Calculated properties

antipolar Pbca HfO2 co-doped with 12.5% Al on the cation sublattice and 6.25% F on the anion sublattice, stress-free, one quasi-random Hf28Al4O60F4 cell / HSE06 on r2SCAN+rVV10 geometries (remark: not checked against measurements; a more distorted form of the stress-free polar phase is lower) / ΔE_HOMO relative to the polar Pca2_1 phase, aligned at the anions: 0.04 eV / conduction band minimum relative to that of the polar Pca21 phase (aligned at the anions): -0.20 eV
P42/nmc-phase ZrO2 with 6.25% Al and 6.25% Gd cation substitution, compensated by vacancies on 3.12% of the O sites, stress-free, one quasi-random Zr28Al2Gd2O62 cell / HSE06 on r2SCAN+rVV10 geometries (remark: not checked against measurements; a more distorted form of the stress-free polar phase is lower; 4f levels left out) / ΔE_HOMO relative to the polar Pca2_1 phase, aligned at the anions: -0.05 eV / conduction band minimum relative to that of the polar Pca21 phase (aligned at the anions): 0.56 eV
tetragonal (P42/nmc) ZrO2 with Sc on 6.25% of the cation sites and Ta on 6.25% of the cation sites, stress-free, one quasi-random Zr28Sc2Ta2O64 cell / HSE06 on r2SCAN+rVV10 geometries (remark: not checked against measurements) / ΔE_HOMO relative to the polar Pca2_1 phase, aligned at the anions: -0.16 eV / conduction band minimum relative to that of the polar Pca21 phase (aligned at the anions): 0.09 eV
antipolar Pbca Hf0.5Zr0.5O2 co-doped with 12.5% La on the cation sublattice and 6.25% F on the anion sublattice, stress-free, one quasi-random Hf14Zr14La4O60F4 cell / HSE06 on r2SCAN+rVV10 geometries (remark: not checked against measurements) / ΔE_HOMO relative to the polar Pca2_1 phase, aligned at the anions: -0.03 eV / conduction band minimum relative to that of the polar Pca21 phase (aligned at the anions): -0.13 eV
nonpolar orthorhombic Pbcn polymorph of Hf0.5Zr0.5O2 at cation fractions of 12.5% Y and 12.5% Ta, stress-free, one quasi-random Hf12Zr12Y4Ta4O64 cell / HSE06 on r2SCAN+rVV10 geometries (remark: not checked against measurements) / ΔE_HOMO relative to the polar Pca2_1 phase, aligned at the anions: -0.31 eV / conduction band minimum relative to that of the polar Pca21 phase (aligned at the anions): 0.28 eV
monoclinic (P21/c) HfO2 with Al on 3.12% of the cation sites and Ta on 3.12% of the cation sites, stress-free, one quasi-random Hf30AlTaO64 cell / HSE06 on r2SCAN+rVV10 geometries (remark: not checked against measurements) / ΔE_HOMO relative to the polar Pca2_1 phase, aligned at the anions: 0.02 eV / conduction band minimum relative to that of the polar Pca21 phase (aligned at the anions): -0.04 eV
antipolar orthorhombic (Pbca) Hf0.5Zr0.5O2 with Sc on 12.5% of the cation sites and Ta on 12.5% of the cation sites, stress-free, one quasi-random Hf12Zr12Sc4Ta4O64 cell / HSE06 on r2SCAN+rVV10 geometries (remark: not checked against measurements) / ΔE_HOMO relative to the polar Pca2_1 phase, aligned at the anions: -0.09 eV / conduction band minimum relative to that of the polar Pca21 phase (aligned at the anions): -0.14 eV
P21/c HfO2 co-doped with 6.25% Y and 3.12% Ti on the cation sublattice, charge-compensated by vacancies on 1.56% of O sites, stress-free, one quasi-random Hf29Y2TiO63 cell / HSE06 on r2SCAN+rVV10 geometries (remark: not checked against measurements) / ΔE_HOMO relative to the polar Pca2_1 phase, aligned at the anions: 0.03 eV / conduction band minimum relative to that of the polar Pca21 phase (aligned at the anions): 0.00 eV
m-HfO2 (P21/c) with Ce on 6.25% of cation sites, arranged so the dopants fill neighbouring cation planes in turn, the planes normal to the polar phase's b axis, stress-free, Hf30Ce2O64 cell / HSE06 on r2SCAN+rVV10 geometries (remark: not checked against measurements) / ΔE_HOMO relative to the polar Pca2_1 phase, aligned at the anions: 0.02 eV / conduction band minimum relative to that of the polar Pca21 phase (aligned at the anions): 0.05 eV
antipolar Pbca phase of HfO2 with 50% of the cations replaced by Zr, layer by layer, in adjacent cation planes normal to the b axis of the ferroelectric phase, stress-free, Hf16Zr16O64 cell / HSE06 on r2SCAN+rVV10 geometries (remark: not checked against measurements) / ΔE_HOMO relative to the polar Pca2_1 phase, aligned at the anions: -0.13 eV / conduction band minimum relative to that of the polar Pca21 phase (aligned at the anions): -0.22 eV
antipolar orthorhombic (Pbca) ZrO2 with Sc on 6.25% of the cation sites, compensating vacancies on 1.56% of the O sites and uncompensated vacancies on 1.56% of the O sites, stress-free, one quasi-random Zr30Sc2O62 cell / HSE06 on r2SCAN+rVV10 geometries (remark: not checked against measurements) / ΔE_HOMO relative to the polar Pca2_1 phase, aligned at the anions: -0.07 eV / conduction band minimum relative to that of the polar Pca21 phase (aligned at the anions): -0.12 eV
antipolar orthorhombic HfO2 (space group Pbca) in which yttrium and scandium substitute for 3.12% and 3.12% of the cations, respectively, and 1.56% of the oxygen sites are left empty to compensate, stress-free, one quasi-random Hf30YScO63 cell / HSE06 on r2SCAN+rVV10 geometries (remark: not checked against measurements) / ΔE_HOMO relative to the polar Pca2_1 phase, aligned at the anions: -0.12 eV / conduction band minimum relative to that of the polar Pca21 phase (aligned at the anions): -0.04 eV